Relaxed structures from a DFT study of interstitial N at the Si core of the basal 30° Shockley partial in SiC (P63mc)

They can include metastable forms and reference structures, such as a clean host or a free molecule. Learned potentials proposed many of the starting structures, and made any amorphous part.

The defect in the dipole's cell (C448NSi448, charge +3), relaxed in r2SCAN:
897
Lattice="19.1785 -20.1684 -0.681 18.2296 20.1684 0.7312 0 0 12.3107" pbc="T T T"
C 20.705 -0.31 0.039
C 26.057 -0.266 0.03
Si 17.142 0.312 0.045
C 15.397 -0.332 0.097
Si 11.868 0.263 0.051
C 17.265 -17.958 0.167
Si 20.836 -17.333 0.183
C 20.885 -15.443 0.24
Si 19.115 -14.808 0.247
Si 19.106 -4.73 0.245
C 19.058 -2.833 0.176
C 24.451 -2.792 0.232
Si 15.493 -2.22 0.202
Si 20.816 -2.201 0.161
C 15.548 -15.435 0.262
C 13.803 -12.905 0.347
C 19.139 -12.914 0.283
C 24.5 -12.93 0.315
Si 15.588 -12.284 0.313
Si 20.926 -12.291 0.289
C 15.592 -10.404 0.32
C 20.932 -10.398 0.307
Si 17.371 -9.771 0.302
Si 22.714 -9.768 0.333
C 17.364 -7.878 0.291
C 22.708 -7.862 0.337
Si 15.584 -7.26 0.302
Si 20.919 -7.246 0.299
C 15.566 -5.376 0.278
C 20.902 -5.351 0.265
Si 13.783 -4.756 0.315
Si 24.477 -4.707 0.311
C 13.746 -2.864 0.28
Si 10.25 -2.319 0.338
Si 26.232 -2.176 0.287
C 10.258 -10.392 0.418
C 26.288 -10.411 0.395
Si 12.038 -9.771 0.369
C 12.034 -7.893 0.354
Si 10.254 -7.283 0.414
Si 26.285 -7.234 0.413
C 10.251 -5.414 0.42
C 26.282 -5.313 0.396
Si 28.072 -9.783 0.457
C 28.068 -7.864 0.484
Si 8.479 -4.783 0.493
Si 29.895 -4.719 0.542
C 8.487 -2.907 0.533
C 31.67 -5.352 0.59
C 29.926 -2.799 0.589
Si 4.998 -2.222 0.645
Si 8.665 0.246 0.591
C 3.217 -2.844 0.658
Si 31.748 -2.204 0.668
C 5.07 -0.329 0.744
C 31.836 -0.3 0.791
Si 3.324 0.311 0.769
Si 35.42 0.321 0.809
Si 30.123 0.375 0.83
C 3.422 2.201 0.866
Si 7.049 2.784 0.936
Si 33.746 2.85 0.928
C 8.846 2.112 0.989
C 30.202 2.245 0.98
C 7.088 4.682 0.995
Si 5.303 5.334 0.962
Si 32.023 5.382 1.041
Si 7.112 7.851 1.045
Si 28.498 2.952 1.104
C 28.472 4.797 1.137
Si 10.697 5.29 1.124
C 10.69 7.206 1.127
Si 26.703 5.442 1.224
C 26.708 7.303 1.221
Si 12.472 7.846 1.208
Si 28.486 7.913 1.157
C 12.465 9.749 1.218
Si 24.924 10.406 1.222
C 24.928 12.282 1.219
Si 12.474 12.912 1.246
C 24.983 2.284 1.3
C 12.497 4.68 1.261
C 23.174 4.767 1.321
Si 16.071 5.35 1.331
Si 21.389 5.388 1.345
C 16.051 7.246 1.285
C 21.38 7.273 1.31
Si 17.823 7.879 1.305
Si 23.146 7.91 1.281
C 17.816 9.767 1.291
C 23.148 9.782 1.261
Si 14.248 10.385 1.261
Si 19.593 10.404 1.29
C 14.253 12.289 1.279
C 19.602 12.295 1.295
Si 17.827 12.915 1.304
Si 23.158 12.913 1.266
C 17.851 14.805 1.332
C 23.173 14.793 1.296
Si 16.083 15.434 1.329
Si 21.41 15.432 1.331
Si 25.058 0.407 1.439
C 14.341 2.188 1.429
C 19.701 2.219 1.438
Si 12.522 2.783 1.358
Si 17.907 2.841 1.435
Si 23.194 2.893 1.373
C 17.862 4.728 1.363
C 16.128 17.333 1.383
Si 17.923 17.962 1.403
C 17.994 19.858 1.477
C 18.062 -0.322 1.593
C 23.356 -0.284 1.557
Si 14.451 0.297 1.609
Si 19.798 0.326 1.557
C 19.927 -17.96 1.706
Si 18.169 -17.327 1.718
C 16.4 -2.847 1.743
C 21.742 -2.816 1.723
Si 18.153 -2.211 1.703
Si 23.504 -2.181 1.73
C 12.665 -0.353 1.699
C 18.212 -15.44 1.778
Si 16.45 -14.802 1.804
Si 21.793 -14.817 1.79
C 16.469 -12.913 1.842
C 21.817 -12.917 1.826
Si 18.254 -12.288 1.827
C 18.26 -10.401 1.84
Si 20.04 -9.768 1.844
C 14.696 -7.881 1.849
C 20.034 -7.869 1.839
Si 18.249 -7.252 1.826
C 18.231 -5.363 1.794
C 23.588 -5.33 1.85
Si 16.443 -4.74 1.801
Si 21.785 -4.719 1.799
Si 12.83 -2.235 1.812
Si 12.925 -12.271 1.898
Si 23.606 -12.298 1.852
C 12.926 -10.4 1.899
C 23.61 -10.398 1.877
Si 14.704 -9.769 1.863
Si 25.394 -9.771 1.925
C 25.39 -7.852 1.941
Si 12.914 -7.264 1.882
Si 23.6 -7.236 1.881
C 12.896 -5.38 1.869
Si 11.114 -4.757 1.944
Si 27.188 -4.683 1.942
C 27.192 -2.737 1.889
Si 9.364 -9.77 1.967
C 9.363 -7.899 1.958
Si 7.589 -7.272 2.018
Si 28.968 -7.241 2.038
C 7.598 -5.4 2.042
C 11.069 -2.833 1.952
C 28.975 -5.323 2.054
Si 5.838 -4.748 2.101
Si 32.584 -4.731 2.149
Si 7.665 -2.259 2.115
Si 29.017 -2.191 2.118
C 5.875 -2.857 2.159
C 32.626 -2.826 2.203
Si 2.348 -2.209 2.207
Si 34.434 -2.206 2.245
C 7.825 -0.369 2.194
C 2.414 -0.314 2.284
C 29.141 -0.268 2.322
C 34.51 -0.308 2.332
Si 0.665 0.318 2.3
Si 6.024 0.285 2.273
Si 32.767 0.334 2.348
C 6.123 2.172 2.441
Si 4.343 2.818 2.423
C 32.843 2.219 2.459
Si 31.112 2.881 2.52
C 4.392 4.711 2.483
Si 27.569 0.553 2.636
Si 9.779 2.723 2.62
C 9.79 4.641 2.626
C 31.121 4.754 2.584
Si 8 5.303 2.559
C 8.008 7.217 2.588
C 27.584 2.35 2.674
Si 29.371 5.424 2.663
C 29.371 7.289 2.685
Si 9.793 7.84 2.656
C 9.788 9.75 2.685
Si 11.57 10.383 2.747
Si 25.812 2.983 2.797
C 25.823 4.823 2.78
Si 13.392 5.326 2.802
Si 24.036 5.425 2.841
C 13.375 7.228 2.762
C 24.039 7.295 2.817
Si 15.151 7.864 2.812
Si 20.485 7.896 2.845
Si 25.813 7.915 2.77
C 15.143 9.759 2.806
C 20.483 9.776 2.827
C 25.815 9.78 2.753
Si 16.924 10.395 2.827
Si 22.259 10.409 2.806
C 11.57 12.296 2.772
C 16.931 12.292 2.838
C 22.267 12.293 2.807
Si 15.153 12.911 2.826
Si 20.494 12.918 2.835
C 25.993 -0.235 2.939
C 11.607 2.133 2.9
C 22.345 2.245 2.934
C 15.19 4.712 2.871
C 20.521 4.745 2.897
Si 18.734 5.368 2.893
C 18.717 7.259 2.851
C 15.176 14.807 2.853
C 20.515 14.803 2.864
Si 18.749 15.435 2.88
C 18.791 17.33 2.933
C 17.037 2.206 2.985
Si 15.235 2.823 2.957
Si 20.557 2.861 2.96
C 15.408 -0.335 3.142
C 20.707 -0.308 3.119
Si 17.149 0.312 3.104
Si 22.43 0.355 3.07
C 17.265 -17.958 3.245
Si 20.825 -2.199 3.243
Si 20.837 -17.334 3.258
C 15.548 -15.435 3.34
C 20.885 -15.443 3.317
Si 19.115 -14.808 3.324
C 20.905 -5.347 3.345
Si 19.108 -4.728 3.324
C 13.747 -2.868 3.337
C 19.064 -2.831 3.259
C 24.454 -2.78 3.308
Si 15.494 -2.223 3.268
Si 11.792 0.253 3.3
C 13.803 -12.903 3.426
C 19.14 -12.914 3.361
C 24.499 -12.926 3.393
Si 15.588 -12.284 3.389
Si 20.927 -12.29 3.366
C 15.592 -10.404 3.395
C 20.933 -10.397 3.384
Si 12.037 -9.771 3.445
Si 17.371 -9.77 3.379
Si 22.715 -9.766 3.411
C 12.034 -7.894 3.432
C 17.364 -7.878 3.368
C 22.709 -7.859 3.415
Si 15.584 -7.26 3.379
Si 20.921 -7.244 3.378
C 15.566 -5.376 3.353
Si 13.784 -4.758 3.387
Si 24.482 -4.696 3.39
Si 26.22 -2.127 3.365
C 10.256 -10.392 3.497
C 26.289 -10.408 3.471
Si 28.072 -9.78 3.534
Si 10.254 -7.284 3.482
Si 26.287 -7.226 3.49
C 10.249 -5.417 3.491
C 26.286 -5.3 3.474
C 28.069 -7.861 3.561
Si 8.477 -4.789 3.582
Si 29.895 -4.713 3.618
C 8.475 -2.918 3.644
Si 10.23 -2.317 3.598
C 31.67 -5.349 3.667
C 3.218 -2.844 3.729
C 29.925 -2.792 3.663
Si 4.999 -2.222 3.714
Si 31.749 -2.201 3.743
C 5.079 -0.328 3.787
Si 3.327 0.311 3.825
Si 8.593 0.26 3.84
C 31.848 -0.296 3.862
Si 35.42 0.321 3.888
Si 30.14 0.385 3.917
C 3.424 2.2 3.94
Si 7.035 2.799 4.02
Si 33.747 2.85 4.008
Si 5.299 5.339 4.04
C 8.811 2.136 4.085
C 30.204 2.254 4.057
C 7.08 4.692 4.074
Si 32.023 5.384 4.121
Si 7.111 7.852 4.122
C 10.219 -0.508 4.162
Si 28.5 2.97 4.192
C 28.475 4.81 4.217
Si 10.698 5.291 4.198
C 10.691 7.207 4.202
Si 28.484 7.912 4.238
Si 25.016 0.51 4.35
C 24.961 2.347 4.34
C 12.502 4.685 4.332
Si 26.698 5.431 4.31
C 26.705 7.297 4.304
Si 12.472 7.846 4.285
C 12.465 9.75 4.295
C 23.148 9.782 4.341
Si 14.248 10.386 4.339
Si 24.924 10.407 4.3
C 24.929 12.283 4.296
Si 12.474 12.914 4.323
Si 23.158 12.913 4.341
Si 12.535 2.793 4.429
Si 23.183 2.92 4.443
C 17.862 4.727 4.441
C 23.165 4.785 4.398
Si 16.07 5.349 4.409
Si 21.384 5.396 4.423
C 16.05 7.245 4.363
C 21.377 7.278 4.387
Si 17.822 7.879 4.383
Si 23.146 7.909 4.361
C 17.816 9.767 4.369
Si 19.593 10.404 4.368
C 14.252 12.291 4.356
C 19.602 12.295 4.374
Si 17.827 12.915 4.382
C 17.85 14.805 4.41
C 23.174 14.793 4.369
Si 16.082 15.435 4.406
Si 21.41 15.433 4.406
C 14.358 2.19 4.501
C 19.703 2.22 4.518
Si 17.907 2.839 4.515
C 16.126 17.333 4.459
Si 17.923 17.962 4.481
C 23.383 -0.266 4.633
Si 19.8 0.326 4.64
C 17.994 19.858 4.557
C 18.052 -0.319 4.673
Si 14.537 0.297 4.671
C 19.93 -17.962 4.783
Si 18.171 -17.329 4.796
C 16.391 -2.842 4.821
C 21.765 -2.806 4.806
Si 18.149 -2.208 4.781
Si 23.54 -2.164 4.815
C 12.85 -0.368 4.756
C 18.213 -15.441 4.855
Si 16.45 -14.802 4.882
Si 21.79 -14.813 4.868
C 16.469 -12.912 4.92
C 21.816 -12.915 4.904
Si 18.254 -12.288 4.905
Si 23.606 -12.299 4.93
C 18.259 -10.401 4.917
Si 14.709 -9.775 4.94
Si 20.04 -9.768 4.921
C 14.707 -7.894 4.926
C 20.032 -7.87 4.915
Si 18.247 -7.252 4.903
C 12.93 -5.42 4.946
C 18.228 -5.362 4.871
C 23.595 -5.326 4.928
Si 16.439 -4.737 4.879
Si 21.793 -4.712 4.878
Si 12.875 -2.262 4.886
Si 12.925 -12.269 4.977
C 12.927 -10.398 4.977
C 23.61 -10.398 4.955
Si 9.365 -9.767 5.046
Si 25.394 -9.771 5.001
C 9.366 -7.892 5.037
C 25.391 -7.853 5.016
Si 12.931 -7.285 4.96
Si 23.602 -7.234 4.959
Si 11.155 -4.837 5.018
Si 27.196 -4.676 5.024
C 11.17 -3.009 5.021
C 27.202 -2.715 4.994
Si 7.588 -7.274 5.097
Si 28.969 -7.242 5.116
C 7.59 -5.405 5.122
C 28.978 -5.324 5.131
Si 5.829 -4.754 5.179
Si 32.584 -4.732 5.226
C 5.842 -2.87 5.238
Si 7.602 -2.251 5.197
Si 29.036 -2.186 5.206
C 32.626 -2.827 5.28
Si 2.355 -2.209 5.284
Si 34.434 -2.207 5.323
C 7.613 -0.359 5.294
C 2.433 -0.314 5.359
C 29.234 -0.273 5.418
C 34.512 -0.309 5.409
N 26.203 -0.067 5.4
Si 0.674 0.317 5.377
Si 5.927 0.301 5.364
Si 32.771 0.333 5.431
C 6.098 2.186 5.521
C 32.845 2.218 5.538
Si 4.332 2.829 5.503
Si 31.113 2.878 5.605
C 4.386 4.719 5.561
Si 8.002 5.304 5.636
Si 27.702 0.587 5.737
Si 9.798 2.736 5.687
C 9.796 4.649 5.703
C 31.122 4.753 5.664
Si 29.374 5.427 5.746
C 8.008 7.217 5.665
Si 9.793 7.839 5.733
C 27.614 2.382 5.761
C 13.374 7.225 5.84
C 29.373 7.292 5.764
Si 25.812 7.915 5.849
C 9.788 9.749 5.761
C 25.815 9.781 5.831
Si 11.571 10.382 5.824
C 11.571 12.296 5.849
C 10.244 -0.517 5.901
Si 25.816 2.917 5.889
C 25.817 4.782 5.872
Si 13.39 5.322 5.883
Si 24.039 5.412 5.923
C 18.718 7.258 5.929
C 24.041 7.288 5.897
Si 15.151 7.863 5.89
Si 20.486 7.895 5.925
C 15.143 9.757 5.883
C 20.484 9.776 5.906
Si 16.924 10.394 5.905
Si 22.259 10.41 5.885
C 16.931 12.291 5.916
C 22.268 12.295 5.885
Si 15.154 12.91 5.904
Si 20.495 12.918 5.913
C 15.176 14.807 5.931
C 20.517 14.804 5.942
C 11.637 2.152 5.959
C 22.36 2.247 6.014
Si 15.232 2.822 6.037
Si 20.565 2.859 6.04
C 15.189 4.711 5.952
C 20.524 4.743 5.975
Si 18.736 5.367 5.972
Si 18.751 15.436 5.957
C 18.794 17.331 6.01
C 17.036 2.206 6.067
C 20.731 -0.304 6.197
Si 11.868 0.263 6.206
Si 17.147 0.313 6.201
Si 22.468 0.361 6.153
C 17.267 -17.959 6.323
Si 20.835 -17.333 6.338
C 19.066 -2.83 6.331
Si 20.828 -2.197 6.317
C 15.401 -0.331 6.252
C 15.549 -15.436 6.418
C 20.884 -15.443 6.395
Si 19.115 -14.808 6.402
C 19.139 -12.914 6.438
Si 20.926 -12.291 6.444
C 17.364 -7.878 6.446
C 15.566 -5.375 6.433
C 20.905 -5.35 6.417
Si 19.109 -4.728 6.399
C 13.746 -2.864 6.436
C 24.493 -2.766 6.403
Si 15.494 -2.219 6.357
C 13.804 -12.904 6.504
C 24.5 -12.93 6.47
Si 15.588 -12.284 6.469
C 15.592 -10.404 6.476
C 20.932 -10.398 6.462
C 26.289 -10.41 6.548
Si 12.037 -9.771 6.525
Si 17.371 -9.77 6.457
Si 22.715 -9.767 6.487
C 12.034 -7.894 6.51
C 22.709 -7.861 6.489
Si 15.584 -7.26 6.457
Si 20.92 -7.245 6.453
Si 13.783 -4.756 6.47
Si 24.491 -4.698 6.469
Si 10.25 -2.319 6.493
C 10.256 -10.393 6.575
Si 28.073 -9.783 6.611
C 28.072 -7.866 6.638
Si 10.254 -7.283 6.57
Si 26.289 -7.234 6.567
C 10.25 -5.414 6.576
C 26.294 -5.312 6.556
Si 8.479 -4.783 6.649
Si 26.329 -2.261 6.592
C 31.674 -5.355 6.746
Si 29.899 -4.725 6.698
C 8.487 -2.907 6.689
C 29.935 -2.809 6.747
Si 8.665 0.246 6.746
C 3.217 -2.844 6.813
Si 4.998 -2.222 6.8
Si 31.757 -2.207 6.826
C 26.331 -0.375 6.805
C 5.07 -0.329 6.899
Si 3.323 0.311 6.924
C 31.871 -0.304 6.954
Si 35.421 0.321 6.967
Si 30.164 0.36 7.01
C 3.422 2.201 7.021
C 8.846 2.112 7.144
C 30.212 2.243 7.141
Si 7.049 2.784 7.091
Si 33.748 2.849 7.087
Si 5.303 5.334 7.117
C 7.088 4.682 7.15
Si 32.024 5.383 7.201
Si 7.112 7.851 7.199
Si 28.506 2.975 7.275
C 28.484 4.815 7.301
Si 10.697 5.29 7.279
C 10.69 7.206 7.281
Si 28.484 7.91 7.317
C 12.497 4.681 7.416
Si 26.703 5.425 7.385
C 16.051 7.245 7.44
C 26.706 7.293 7.379
Si 12.472 7.845 7.362
Si 23.148 7.906 7.438
C 12.466 9.748 7.371
C 17.817 9.767 7.446
C 23.148 9.779 7.418
Si 14.249 10.384 7.416
Si 19.593 10.404 7.446
Si 24.924 10.405 7.378
C 14.255 12.288 7.433
C 24.928 12.282 7.375
Si 12.477 12.91 7.402
Si 23.157 12.913 7.421
C 24.98 2.24 7.475
Si 12.522 2.783 7.513
Si 23.2 2.882 7.536
C 17.864 4.727 7.519
C 23.177 4.759 7.48
Si 16.072 5.35 7.487
Si 21.392 5.384 7.501
C 21.381 7.27 7.465
Si 17.823 7.879 7.461
C 19.602 12.295 7.451
Si 17.827 12.915 7.459
C 17.851 14.805 7.487
C 23.173 14.793 7.452
Si 16.083 15.434 7.484
Si 21.41 15.432 7.486
C 16.127 17.333 7.537
C 14.341 2.188 7.584
C 19.708 2.219 7.595
Si 17.911 2.84 7.592
Si 17.923 17.962 7.558
C 17.995 19.858 7.632
C 18.07 -0.321 7.748
C 23.355 -0.304 7.748
Si 19.81 0.326 7.714
Si 14.452 0.297 7.763
Si 25.034 0.385 7.85
C 19.927 -17.961 7.861
Si 18.17 -17.328 7.875
C 18.213 -15.441 7.933
Si 21.793 -14.817 7.945
C 18.231 -5.363 7.947
C 16.401 -2.846 7.897
C 21.746 -2.822 7.88
Si 18.155 -2.21 7.857
Si 23.514 -2.198 7.897
C 12.665 -0.353 7.854
Si 16.451 -14.802 7.96
C 16.469 -12.913 7.998
C 21.817 -12.918 7.981
Si 18.254 -12.288 7.983
Si 23.606 -12.3 8.007
C 18.26 -10.401 7.994
C 23.609 -10.4 8.031
Si 14.704 -9.769 8.018
Si 20.04 -9.768 7.998
C 14.696 -7.881 8.004
C 20.034 -7.87 7.991
Si 12.914 -7.264 8.038
Si 18.249 -7.253 7.98
Si 23.601 -7.24 8.033
C 12.896 -5.38 8.024
C 23.591 -5.333 8
Si 16.443 -4.739 7.955
Si 21.786 -4.723 7.953
Si 12.83 -2.235 7.966
Si 12.926 -12.27 8.056
C 12.927 -10.399 8.054
Si 9.363 -9.771 8.123
Si 25.394 -9.774 8.079
C 9.363 -7.9 8.114
C 25.39 -7.859 8.093
Si 11.115 -4.757 8.099
Si 27.21 -4.74 8.13
C 11.069 -2.833 8.107
C 27.247 -2.847 8.126
Si 7.589 -7.273 8.174
Si 28.978 -7.259 8.195
C 7.598 -5.401 8.198
C 28.994 -5.354 8.214
Si 5.838 -4.748 8.256
Si 32.587 -4.735 8.306
C 5.875 -2.856 8.314
Si 7.665 -2.259 8.27
Si 29.051 -2.214 8.292
C 7.824 -0.369 8.349
C 32.63 -2.832 8.362
Si 2.347 -2.209 8.362
Si 34.436 -2.208 8.403
C 2.413 -0.315 8.439
Si 6.024 0.285 8.428
C 29.186 -0.296 8.483
C 34.517 -0.31 8.494
Si 0.664 0.318 8.457
Si 32.775 0.329 8.515
Si 27.53 0.464 8.539
C 6.123 2.172 8.596
C 32.848 2.216 8.619
Si 4.343 2.817 8.578
C 4.392 4.711 8.638
Si 31.115 2.874 8.68
C 31.124 4.75 8.743
Si 8 5.303 8.714
C 8.007 7.216 8.743
C 27.59 2.298 8.787
Si 9.779 2.723 8.775
C 9.79 4.641 8.781
Si 29.375 5.424 8.825
C 29.374 7.29 8.846
Si 9.793 7.839 8.81
C 9.789 9.747 8.839
C 25.822 4.788 8.945
C 13.375 7.227 8.917
Si 25.813 7.911 8.925
C 25.815 9.777 8.908
Si 11.574 10.377 8.903
C 11.578 12.286 8.927
Si 25.833 2.933 8.97
C 15.19 4.712 9.026
Si 13.392 5.325 8.957
Si 18.737 5.365 9.05
Si 24.042 5.408 9
C 18.719 7.257 9.007
C 24.042 7.284 8.974
Si 15.152 7.863 8.967
Si 20.487 7.892 9.002
C 15.144 9.757 8.961
C 20.484 9.773 8.983
Si 16.924 10.394 8.983
Si 22.259 10.408 8.961
C 16.932 12.291 8.994
C 22.267 12.293 8.962
Si 15.155 12.909 8.982
Si 20.494 12.917 8.99
C 15.179 14.805 9.009
C 20.515 14.803 9.019
Si 18.749 15.435 9.035
C 11.607 2.133 9.055
C 17.038 2.206 9.139
C 22.354 2.232 9.1
Si 15.235 2.823 9.111
Si 20.563 2.855 9.121
C 20.525 4.739 9.054
C 18.79 17.33 9.089
C 15.408 -0.336 9.296
C 20.709 -0.313 9.284
Si 17.149 0.311 9.257
Si 22.437 0.343 9.255
C 17.267 -17.959 9.403
Si 20.837 -17.334 9.414
C 19.059 -2.834 9.412
Si 15.494 -2.223 9.422
Si 20.819 -2.205 9.396
C 26.085 -0.278 9.392
C 15.55 -15.436 9.496
C 20.885 -15.444 9.472
Si 19.116 -14.808 9.479
C 19.14 -12.914 9.516
C 24.498 -12.927 9.548
Si 15.588 -12.284 9.545
Si 20.927 -12.291 9.522
C 20.932 -10.398 9.539
Si 17.371 -9.771 9.534
C 17.364 -7.879 9.522
Si 15.584 -7.261 9.534
Si 20.92 -7.248 9.531
C 15.567 -5.376 9.508
C 20.902 -5.353 9.497
Si 13.784 -4.758 9.542
Si 19.106 -4.731 9.478
Si 24.481 -4.717 9.546
C 13.747 -2.868 9.492
C 24.458 -2.803 9.471
Si 11.792 0.253 9.454
C 13.805 -12.905 9.582
C 15.592 -10.404 9.55
C 26.288 -10.411 9.626
Si 12.037 -9.772 9.6
Si 22.715 -9.769 9.565
C 12.034 -7.894 9.587
C 22.709 -7.863 9.567
Si 10.254 -7.284 9.638
C 10.249 -5.417 9.646
C 26.281 -5.341 9.639
Si 26.246 -2.195 9.552
C 10.256 -10.392 9.653
Si 28.073 -9.787 9.69
C 28.071 -7.872 9.717
Si 26.284 -7.249 9.65
Si 8.477 -4.789 9.737
C 31.677 -5.358 9.825
Si 29.903 -4.73 9.778
C 8.475 -2.918 9.799
C 29.944 -2.814 9.832
Si 10.23 -2.317 9.754
C 3.218 -2.844 9.884
Si 4.999 -2.221 9.869
Si 31.757 -2.205 9.905
C 5.079 -0.328 9.942
C 31.842 -0.302 10.026
Si 3.327 0.311 9.981
Si 8.593 0.26 9.995
Si 35.422 0.32 10.048
Si 30.115 0.359 10.048
C 3.425 2.2 10.095
C 8.811 2.136 10.241
C 30.203 2.234 10.21
Si 7.035 2.799 10.176
Si 33.749 2.849 10.165
C 7.08 4.692 10.23
Si 5.299 5.338 10.195
C 10.219 -0.508 10.317
Si 28.488 2.92 10.313
Si 32.025 5.382 10.277
Si 7.111 7.85 10.277
C 28.472 4.778 10.366
Si 10.698 5.29 10.353
C 10.69 7.206 10.358
Si 12.472 7.844 10.441
Si 28.484 7.911 10.393
C 12.502 4.685 10.487
Si 26.704 5.425 10.459
C 16.05 7.245 10.518
C 21.382 7.27 10.543
C 26.708 7.293 10.455
Si 17.823 7.878 10.538
Si 23.148 7.906 10.514
C 12.466 9.746 10.451
C 17.816 9.766 10.524
C 23.148 9.779 10.495
Si 14.249 10.383 10.494
Si 19.593 10.403 10.523
Si 24.924 10.406 10.454
C 14.255 12.287 10.512
C 19.602 12.294 10.529
C 24.929 12.283 10.451
Si 12.478 12.907 10.479
Si 17.828 12.914 10.537
Si 23.158 12.913 10.496
C 23.174 14.793 10.524
C 24.991 2.267 10.551
Si 12.534 2.793 10.584
Si 23.202 2.883 10.614
C 17.862 4.726 10.596
C 23.178 4.76 10.556
Si 16.07 5.348 10.565
Si 21.392 5.384 10.579
C 17.851 14.805 10.565
Si 16.083 15.433 10.562
Si 21.41 15.433 10.561
C 16.128 17.332 10.617
Si 17.923 17.961 10.638
C 14.357 2.189 10.656
C 19.7 2.217 10.674
Si 17.905 2.838 10.669
C 17.995 19.857 10.715
C 18.043 -0.321 10.827
C 23.379 -0.294 10.818
Si 14.537 0.296 10.826
Si 19.788 0.323 10.795
Si 25.091 0.395 10.774
C 19.931 -17.962 10.939
Si 18.144 -2.21 10.935
C 12.849 -0.369 10.911
Si 18.172 -17.329 10.952
C 18.214 -15.441 11.011
Si 16.451 -14.802 11.037
Si 21.79 -14.813 11.024
C 18.227 -5.363 11.026
Si 16.438 -4.738 11.034
Si 21.785 -4.723 11.032
C 16.388 -2.843 10.976
C 21.743 -2.82 10.957
Si 12.875 -2.262 11.04
Si 23.509 -2.193 10.968
C 16.469 -12.912 11.075
C 21.815 -12.916 11.059
Si 12.924 -12.273 11.131
Si 18.254 -12.288 11.06
Si 23.605 -12.3 11.086
C 12.926 -10.4 11.132
C 18.259 -10.401 11.072
C 23.608 -10.401 11.111
Si 14.708 -9.776 11.095
Si 20.04 -9.769 11.076
C 14.706 -7.895 11.081
C 20.032 -7.871 11.07
Si 12.931 -7.284 11.115
Si 18.247 -7.253 11.058
Si 23.599 -7.243 11.114
C 12.93 -5.419 11.101
C 23.587 -5.338 11.082
C 27.202 -2.762 11.131
Si 9.365 -9.765 11.201
Si 25.393 -9.777 11.159
C 9.365 -7.891 11.192
C 25.387 -7.864 11.176
Si 11.155 -4.837 11.173
Si 27.191 -4.703 11.178
C 11.17 -3.009 11.176
Si 7.588 -7.274 11.252
Si 28.97 -7.249 11.272
C 7.59 -5.405 11.278
C 28.978 -5.334 11.289
Si 5.829 -4.754 11.334
Si 32.586 -4.734 11.383
C 5.842 -2.87 11.393
C 32.63 -2.829 11.44
Si 7.602 -2.251 11.352
Si 2.355 -2.209 11.44
Si 29.027 -2.202 11.352
C 7.613 -0.359 11.449
Si 34.434 -2.207 11.481
C 2.434 -0.314 11.515
C 29.158 -0.284 11.547
Si 0.675 0.317 11.534
Si 5.927 0.301 11.519
C 34.506 -0.309 11.569
Si 32.761 0.33 11.582
C 6.098 2.186 11.677
C 32.841 2.216 11.693
Si 4.333 2.829 11.659
Si 31.108 2.873 11.748
C 4.386 4.718 11.717
Si 9.798 2.736 11.843
C 31.121 4.748 11.817
Si 8.002 5.304 11.792
C 8.008 7.216 11.821
Si 27.59 0.529 11.858
C 27.589 2.327 11.893
C 9.796 4.649 11.859
Si 29.369 5.411 11.891
C 29.371 7.281 11.918
Si 9.793 7.838 11.889
C 9.788 9.746 11.918
Si 25.818 2.952 12.05
C 25.823 4.801 12.021
Si 13.39 5.322 12.038
C 13.373 7.225 11.997
Si 15.151 7.863 12.045
Si 25.814 7.916 12
C 15.143 9.757 12.04
C 25.816 9.782 11.984
Si 11.571 10.38 11.98
Si 22.259 10.41 12.038
C 11.572 12.292 12.005
C 22.268 12.295 12.04
C 10.244 -0.517 12.056
C 11.637 2.151 12.114
C 15.188 4.711 12.107
C 20.523 4.741 12.13
Si 18.736 5.366 12.126
Si 24.04 5.415 12.075
C 18.719 7.258 12.084
C 24.042 7.289 12.051
Si 20.487 7.893 12.079
C 20.484 9.775 12.06
Si 16.924 10.393 12.06
C 16.931 12.291 12.071
Si 15.155 12.909 12.059
Si 20.495 12.918 12.068
C 15.178 14.805 12.087
C 20.517 14.804 12.097
Si 18.751 15.436 12.113
C 17.033 2.206 12.221
C 22.35 2.235 12.172
Si 15.23 2.822 12.192
Si 20.56 2.857 12.195
C 18.795 17.331 12.167
Si 22.435 0.346 12.312
